{"compound": "amorphous Ga2O3", "system": "O atom (bonded to 3 Ga at 1.84 to 1.99 Å), melt-quench model no. 3, without defects", "method": "HSE06 on r2SCAN geometries", "remark": "such values missed their lab check; a learned potential made the glass", "quadrupole coupling C_Q of ¹⁷O [MHz]": 4.86}
{"compound": "a-InGaZnO (In:Ga:Zn = 3:1:1)", "system": "O atom (bonded to 1 In and 3 Zn; 3.84 Å from the defect) at interstitial H (charge -1; as a hydroxyl; nearest metals Zn at 2.3 Å, Zn at 2.4 Å, Ga at 2.5 Å, Ga at 2.6 Å and In at 2.6 Å)", "method": "r2SCAN", "remark": "such values missed their lab check; a learned potential made the glass; it may ionize in a larger cell; metals trap two of the electrons, and in HSE06 such forms are almost never as stable as charge +1", "quadrupole coupling C_Q of ¹⁷O [MHz]": 3.25, "field-gradient asymmetry η": 0.20}